Computed values

* La4N3 in R-3m, #166: a learned potential, on slabs that it relaxed and DFT didn't mean surface energy of the equilibrium shape, from slabs that a learned potential relaxed and DFT didn't 0.90 J/m², share of the equilibrium shape on its main form of face, from slabs that a learned potential relaxed and DFT didn't 47 %, flatness of the equilibrium shape, from slabs that a learned potential relaxed and DFT didn't 1.27, elongation of the equilibrium shape, from slabs that a learned potential relaxed and DFT didn't 1, sphericity of the equilibrium shape, from slabs that a learned potential relaxed and DFT didn't 0.89
* Rb2Hg3Se4 in Ibam, face: (1 0 1): a learned potential, on slabs that it relaxed and DFT didn't mean surface energy of the equilibrium shape, from slabs that a learned potential relaxed and DFT didn't 0.32 J/m², share of the equilibrium shape on its main form of face, from slabs that a learned potential relaxed and DFT didn't 43 %, flatness of the equilibrium shape, from slabs that a learned potential relaxed and DFT didn't 1.11, elongation of the equilibrium shape, from slabs that a learned potential relaxed and DFT didn't 1.299, sphericity of the equilibrium shape, from slabs that a learned potential relaxed and DFT didn't 0.93, share of the equilibrium shape on {101}, from slabs that a learned potential relaxed and DFT didn't 1 %
* In2(CN2)3 in R-3c, #167: a learned potential, on slabs that it relaxed and DFT didn't mean surface energy of the equilibrium shape, from slabs that a learned potential relaxed and DFT didn't 0.59 J/m², share of the equilibrium shape on its main form of face, from slabs that a learned potential relaxed and DFT didn't 82 %, flatness of the equilibrium shape, from slabs that a learned potential relaxed and DFT didn't 1, elongation of the equilibrium shape, from slabs that a learned potential relaxed and DFT didn't 1.97, sphericity of the equilibrium shape, from slabs that a learned potential relaxed and DFT didn't 0.796
* Ca6Pb5 in Ibam: a learned potential, on slabs that it relaxed and DFT didn't mean surface energy of the equilibrium shape, from slabs that a learned potential relaxed and DFT didn't 0.67 J/m², share of the equilibrium shape on its main form of face, from slabs that a learned potential relaxed and DFT didn't 24 %, flatness of the equilibrium shape, from slabs that a learned potential relaxed and DFT didn't 1.236, elongation of the equilibrium shape, from slabs that a learned potential relaxed and DFT didn't 1.06, sphericity of the equilibrium shape, from slabs that a learned potential relaxed and DFT didn't 0.96
* Sr5In2Bi6 in Pbam, #55, face: (0 1 0): a learned potential, on slabs that it relaxed and DFT didn't mean surface energy of the equilibrium shape, from slabs that a learned potential relaxed and DFT didn't 0.56 J/m², share of the equilibrium shape on its main form of face, from slabs that a learned potential relaxed and DFT didn't 35 %, flatness of the equilibrium shape, from slabs that a learned potential relaxed and DFT didn't 1.32, elongation of the equilibrium shape, from slabs that a learned potential relaxed and DFT didn't 1.15, sphericity of the equilibrium shape, from slabs that a learned potential relaxed and DFT didn't 0.93, share of the equilibrium shape on {010}, from slabs that a learned potential relaxed and DFT didn't 2 %
* Sc3ZrO6 in P2_1/m, #11: a learned potential, on slabs that it relaxed and DFT didn't mean surface energy of the equilibrium shape, from slabs that a learned potential relaxed and DFT didn't 1.62 J/m², share of the equilibrium shape on its main form of face, from slabs that a learned potential relaxed and DFT didn't 27 %, flatness of the equilibrium shape, from slabs that a learned potential relaxed and DFT didn't 1.06, elongation of the equilibrium shape, from slabs that a learned potential relaxed and DFT didn't 1.12, sphericity of the equilibrium shape, from slabs that a learned potential relaxed and DFT didn't 0.92
* AgAsTeO6 in P-31c, #163: a learned potential, on slabs that it relaxed and DFT didn't mean surface energy of the equilibrium shape, from slabs that a learned potential relaxed and DFT didn't 0.75 J/m², share of the equilibrium shape on its main form of face, from slabs that a learned potential relaxed and DFT didn't 47 %, flatness of the equilibrium shape, from slabs that a learned potential relaxed and DFT didn't 1.91, elongation of the equilibrium shape, from slabs that a learned potential relaxed and DFT didn't 1, sphericity of the equilibrium shape, from slabs that a learned potential relaxed and DFT didn't 0.88
* Sc3GaO6 in R-3, #148: a learned potential, on slabs that it relaxed and DFT didn't mean surface energy of the equilibrium shape, from slabs that a learned potential relaxed and DFT didn't 1.64 J/m², share of the equilibrium shape on its main form of face, from slabs that a learned potential relaxed and DFT didn't 40 %, flatness of the equilibrium shape, from slabs that a learned potential relaxed and DFT didn't 1.09, elongation of the equilibrium shape, from slabs that a learned potential relaxed and DFT didn't 1, sphericity of the equilibrium shape, from slabs that a learned potential relaxed and DFT didn't 0.931
* Cr2Te4O11 in P2_1/c, #14: a learned potential, on slabs that it relaxed and DFT didn't mean surface energy of the equilibrium shape, from slabs that a learned potential relaxed and DFT didn't 0.92 J/m², share of the equilibrium shape on its main form of face, from slabs that a learned potential relaxed and DFT didn't 34 %, flatness of the equilibrium shape, from slabs that a learned potential relaxed and DFT didn't 1.09, elongation of the equilibrium shape, from slabs that a learned potential relaxed and DFT didn't 1.07, sphericity of the equilibrium shape, from slabs that a learned potential relaxed and DFT didn't 0.94
* Ba2IrO4 in I4/mmm, face: (0 0 1): a learned potential, on slabs that it relaxed and DFT didn't mean surface energy of the equilibrium shape, from slabs that a learned potential relaxed and DFT didn't 0.87 J/m², share of the equilibrium shape on its main form of face, from slabs that a learned potential relaxed and DFT didn't 45 %, flatness of the equilibrium shape, from slabs that a learned potential relaxed and DFT didn't 1.54, elongation of the equilibrium shape, from slabs that a learned potential relaxed and DFT didn't 1, sphericity of the equilibrium shape, from slabs that a learned potential relaxed and DFT didn't 0.84, share of the equilibrium shape on {001}, from slabs that a learned potential relaxed and DFT didn't 45.4 %
* NiIrO4 in Cmmm, #65: a learned potential, on slabs that it relaxed and DFT didn't mean surface energy of the equilibrium shape, from slabs that a learned potential relaxed and DFT didn't 1.33 J/m², share of the equilibrium shape on its main form of face, from slabs that a learned potential relaxed and DFT didn't 40 %, flatness of the equilibrium shape, from slabs that a learned potential relaxed and DFT didn't 1.505, elongation of the equilibrium shape, from slabs that a learned potential relaxed and DFT didn't 1.1, sphericity of the equilibrium shape, from slabs that a learned potential relaxed and DFT didn't 0.88
* BiScO2 in P6_3/mmc, #194, face: (0 0 1): a learned potential, on slabs that it relaxed and DFT didn't mean surface energy of the equilibrium shape, from slabs that a learned potential relaxed and DFT didn't 0.93 J/m², share of the equilibrium shape on its main form of face, from slabs that a learned potential relaxed and DFT didn't 45 %, flatness of the equilibrium shape, from slabs that a learned potential relaxed and DFT didn't 1.06, elongation of the equilibrium shape, from slabs that a learned potential relaxed and DFT didn't 1, sphericity of the equilibrium shape, from slabs that a learned potential relaxed and DFT didn't 0.94, share of the equilibrium shape on {001}, from slabs that a learned potential relaxed and DFT didn't 11.6 %